First-principles data

Zr2SnTiTe8 [C2/m] by r²SCAN+D3(BJ) → smallest first-neighbour distance of titanium 2.789 angstrom, maximum first-shell bond length around titanium 2.837 angstrom
HfSn2TiS8 (hafnium tin titanium sulfide) [#12] by HSE06 hybrid DFT → smallest first-neighbour distance of titanium 2.434 angstrom, maximum first-shell bond length around titanium 2.483 angstrom
tetragonal BaTiO3 [#99], +1.2% strain applied along the [110] axis by DFT (PBEsol) (remark: doubtful) → smallest first-neighbour distance of titanium 1.856 angstrom, maximum first-shell bond length around titanium 2.154 angstrom
Ti3Al7 [C2/m] by r2SCAN meta-GGA → smallest first-neighbour distance of titanium 2.720 angstrom, maximum first-shell bond length around titanium 2.927 angstrom
TiTeSe2 [#6] by r²SCAN+D3(BJ) → smallest first-neighbour distance of titanium 2.586 angstrom, maximum first-shell bond length around titanium 3.049 angstrom